DFT results

Task: estimate the r2SCAN on r2SCAN+rVV10 geometries result for a surface Al atom (bonded to 7 Al, and to Cl and W of the adsorbate; 0.3 Å above the adsorbate-free surface's top heavy atom) beside intact adsorbed WCl5 on bare Al(111) slab (coverage 0.91 per nm²) (remark: may be in another magnetic state).
Answer: Bader charge of Al (ground state) 0.78 e and Bader charge of Al (with the core hole, counting its charge) -0.43 e